hexagonal SiO₂ (P6̄2c, hexagonal)
functional: DFT (PBE)
ρ: 1.67 g/cm^3
energy above the lowest-energy combination of other phases: 25 meV per atom
cohesive energy Ec: 6.36 eV atom⁻¹
measured: SiO2 (hexagonal): density = 2650 kg/m³ (298 K); SiO2 (phase not stated): cohesive energy = 1864.9 kJ/mol (298 K)

orthorhombic LiVF₃ (Cmc2₁, orthorhombic)
functional: r²SCAN+U
ρ: 3.40 g/cm^3
energy above the lowest-energy combination of other phases: 26 meV per atom

trigonal Li₂ZrN₂ (P3̄m1, trigonal)
functional: r2SCAN meta-GGA
ρ: 4.37 g/cm^3
cohesive energy Ec: 5.00 eV atom⁻¹

hexagonal CeIr₃B₂ (P6/mmm, hexagonal)
functional: r2SCAN meta-GGA
ρ: 15.04 g/cm^3
cohesive energy Ec: 7.04 eV atom⁻¹
density of states at the Fermi level: 0.37 per eV per atom

cubic TaMoBe₄ (F4̄3m, cubic)
functional: r2SCAN meta-GGA
ρ: 7.91 g/cm^3
energy above the lowest-energy combination of other phases: -11 meV per atom
cohesive energy Ec: 5.10 eV atom⁻¹
density of states at the Fermi level: 0.60 per eV per atom

orthorhombic Sr₃CrO₅ (Pmmm, orthorhombic)
functional: r²SCAN+U
ρ: 5.24 g/cm^3
energy above the lowest-energy combination of other phases: 9 meV per atom
density of states at the Fermi level: 0.14 per eV per atom

orthorhombic BaTeS₃ (Pnma, orthorhombic)
functional: r2SCAN meta-GGA
ρ: 4.12 g/cm^3
energy above the lowest-energy combination of other phases: -44 meV per atom
cohesive energy Ec: 3.70 eV atom⁻¹

tetragonal SrZnBi₂ (I4/mmm, tetragonal), no spin
functional: r2SCAN meta-GGA
ρ: 7.90 g/cm^3
cohesive energy Ec: 2.49 eV atom⁻¹
density of states at the Fermi level: 0.16 per eV per atom

monoclinic Cr₂O₂(CO₃) (C2/c, monoclinic)
functional: r2SCAN meta-GGA
ρ: 4.35 g/cm^3
energy above the lowest-energy combination of other phases: 31 meV per atom
cohesive energy Ec: 5.60 eV atom⁻¹

Ba2HoTaO6 (I4/m)
functional: r2SCAN meta-GGA
ρ: 7.93 g/cm^3
energy above the lowest-energy combination of other phases: -90 meV per atom

tetragonal Co₂ReO₆ (P4₂nm, tetragonal)
functional: r²SCAN+U
ρ: 7.36 g/cm^3
energy above the lowest-energy combination of other phases: 115 meV per atom

trigonal Sn₃Ge₂As₂Te₅ (P3m1, trigonal)
functional: rev-vdW-DF2
ρ: 6.21 g/cm^3
density of states at the Fermi level: 0.034 per eV per atom